Simulation summary

crystal, symmetry, case, method, remark, compressive Cauchy stress at a compressive strain of 24.5% [GPa], compressive Cauchy stress at a compressive strain of 25% [GPa], compressive Cauchy stress at a compressive strain of 26% [GPa], compressive Cauchy stress at a compressive strain of 28% [GPa]
CdTe (cadmium telluride), "F-43m, #216", "in compression along [111], other stresses relaxed", PBEsol, past the first instability in r2SCAN, 8.12, 8.15, 8.13, 7.94